| formula | symmetry | theory | remark | highest optical phonon frequency at Γ [cm⁻¹] |
|---|---|---|---|---|
| BaHI | P4/nmm | LDA | without LO-TO splitting | 817 |